Simulation summary

* Mg3MoP4 in Pmn21: PBEsol (remark: doubtful) one-third of the trace of the high-frequency dielectric tensor 12.41, zero-frequency electronic refractive index (directional average) 3.523
* Pb7SnTe8 in P4/mmm: r2SCAN formation enthalpy -0.47 eV atom⁻¹
* chalcopyrite zinc tin nitride: PBEsol formation enthalpy -0.07 eV atom⁻¹
* ZrAuCuSn in Pmmm: PBEsol theoretical E_gap 0.00 eV
* Zr2CuZn6 in P6/mmm: rev-vdW-DF2 average DOS within approximately ±0.2 eV of the Fermi level 0.450 states/eV per atom
* MgHgZn2S4 in R3m: r2SCAN lowest zone-center optical phonon frequency (negative if imaginary) 30.33 cm^-1, average lattice thermal conductivity at 300 K 2.756 W/mK, phonon thermal conductivity perpendicular to the c-axis at 300 K 3.846 W/mK, average κ_L at 300 K (isotopically pure) 2.850 W/mK
* SnGeCO6 in P312: PBEsol (remark: without LO-TO splitting) highest optical phonon frequency at Γ 816 cm^-1
* Ag2LiGaF6 in Fm-3m: r2SCAN formation enthalpy -2.30 eV atom⁻¹
* 3R-niobium disulfide in R3m: HSE06+D3(BJ) average volume per atom 18.1 Å³/atom
* Cs2ScBiTe4 in P2/m: r2SCAN one-third of the trace of the high-frequency dielectric tensor 8.223, zero-frequency electronic refractive index (directional average) 2.868
* 3R-niobium diselenide, -0.5% uniaxial strain parallel to [11-20]: r²SCAN-L average DOS within approximately ±0.2 eV of the Fermi level 0.971 states/eV per atom, average Fermi velocity 2.198 10⁵ m/s
* BaSrAu2P2 in P-3m1: PET-OMAD-S (machine-learned potential) formation enthalpy -0.92 eV atom⁻¹